formula, symmetry, functional, result
AgBIF4, C2/m, r²SCAN+rVV10, Vzz(Ag) 6.01 ×10²¹ V/m²; electric field gradient asymmetry η at the silver nucleus 0.08; Vzz(B) -0.43 ×10²¹ V/m²; electric field gradient asymmetry η at the boron nucleus 0.33; unsigned quadrupole coupling constant (QCC) of B 0.421 MHz; max. NQR freq. (B) 0.215 MHz
FrHgF5, Imma, r²SCAN, saturation magnetisation μ_0M_s 0.008 T; spin polarization of the density of states at the Fermi level -16 %
C18H12FNO3, P-1, r²SCAN + spin-orbit coupling, valence-band spin splitting 0.00 meV; linear-in-k valence-band spin-splitting parameter 0.00 eV Å; spin-splitting energy ΔE (CB) 0.00 meV; spin-splitting parameter α of the conduction band 0.00 eV Å
Fe2Co3Pt2, C2/m, r²SCAN, shortest Fe–Co bond length 2.52 Å; distance between nearest cobalt atoms 2.53 Å; shortest Fe–Pt bond length 2.55 Å
NiPdTe3, Cmc21, r²SCAN, calculated band gap in the presence of spin-orbit coupling 0.00 eV
SrPd6Ag6, Immm, r²SCAN, bulk resistivity times mean free path along the axis where the product is largest 20.4 ×10⁻¹⁶ Ω m²
ordered Rb0.5K0.5Br, R-3m, r²SCAN+rVV10, calculated energy gap 4.93 eV
BaSi(PO4)2, C2/m, r²SCAN, oxygen 2p occupation number per atom 5.1; normalized first moment of the occupied O 2p projected density of states about the VBM -3.06 eV
GaCrO3, C2/c, r²SCAN+U, Vzz(Ga) -4.10 ×10²¹ V/m²; electric field gradient asymmetry η at the gallium nucleus 0.61; unsigned quadrupole coupling constant (QCC) of Ga 17.0 MHz; max. NQR freq. (Ga) 9.00 MHz
BaCuF4, Cmc2_1, r²SCAN, mean atoms-in-molecules (AIM) basin volume for Ba 23.0 Å³; mean atoms-in-molecules (AIM) basin volume for Cu 8.8 Å³; mean atoms-in-molecules (AIM) basin volume for F 13.6 Å³
SrCaAu2In4, Amm2, r²SCAN, gold 5d occupation number per atom 9.6; Au 5d-band center vs. EF (occupied states) -5.03 eV; indium 5s occupation number per atom 1.3; In 5s-band center vs. EF (occupied states) -5.65 eV; indium 5p occupation number per atom 2.5; In 5p-band center vs. EF (occupied states) -2.77 eV
Ti2TaRu, P4/mmm, r²SCAN, titanium 3d occupation number per atom 2.8; Ti 3d-band center vs. EF (occupied states) -1.91 eV; tantalum 5d occupation number per atom 4.1; Ta 5d-band center vs. EF (occupied states) -1.74 eV; ruthenium 4d occupation number per atom 7.4; Ru 4d-band center vs. EF (occupied states) -2.79 eV
CsBeCrSe3, Cmcm, r²SCAN+rVV10, valence-band separation Ev1 − Ev2 within the VBM spin channel 0.01 eV
SrAu3Ga3, Pmmn, r²SCAN, intraband plasma frequency 4.77 eV; rms Fermi velocity ⟨v_F²⟩^(1/2) 7.21 ×10⁵ m/s; figure of merit ρ0λ 16.6 ×10⁻¹⁶ Ω m²; minimum unscreened plasma frequency 4.29 eV; plasma frequency along the direction where it is highest 5.44 eV; product of resistivity and electron mean free path along the most favourable axis 12.7 ×10⁻¹⁶ Ω m²
Fe3Pt12Al, P4/mmm, r²SCAN, Vzz(Al) 0.09 ×10²¹ V/m²; electric field gradient asymmetry η at the aluminum nucleus 0.54; unsigned quadrupole coupling constant (QCC) of Al 0.308 MHz; max. NQR freq. (Al) 0.088 MHz
Rb2CoNpO6, I4/mmm, r²SCAN+U shifted to the HSE06 gap, real part of the refractive index at 589 nm with the electric field perpendicular to c 2.71; nc(589 nm) 2.00
C11H9F2NO2, P-1, r²SCAN+rVV10, electron density-of-states effective mass 10 mₑ; effective density of states at the conduction band edge at 300 K 8e+20 per cm³; energy separation to the next conduction band 0.02 eV; hole mass 4.5 mₑ; hole density-of-states effective mass 5.4 mₑ; effective valence band density of states (300 K) 3.2e+20 per cm³
Tl2Zn(SeO4)2·6H2O, P21/c, r²SCAN, "mh* (20° from c) 2.8 mₑ; m* of holes at 20° from the normal to (100) 5.8 mₑ; m*h,b 7.7 mₑ"
Sr2PdZn3, Pmm2, r²SCAN, average volume per atom 24.6 A^3/atom
MnRhTe4, P2/m, r²SCAN+rVV10, mean atoms-in-molecules (AIM) basin volume for Mn 12.6 Å³; mean atoms-in-molecules (AIM) basin volume for Rh 17.6 Å³; mean atoms-in-molecules (AIM) basin volume for Te 30.2 Å³
La3ScMg, C2/m, r²SCAN, magnetic moment per atom 0.04 Bohr magnetons per atom
MnPd2Sn4, R-3m, r²SCAN, magnetic moment per atom 0.00 Bohr magnetons per atom
Ba3ScTe2O9, P-3m1, r²SCAN, ε′(633 nm) 4.8; ε2 at 633 nm 1.3
CuC4N10H10Br2, P-1, r²SCAN+rVV10 shifted to the HSE06 gap, refractive index at 589 nm in a direction 46° from the a axis 1.67; index of refraction at 589 nm along a principal axis tilted 50° from b 1.85; principal refractive index at 589 nm (axis inclined 38° to c) 1.90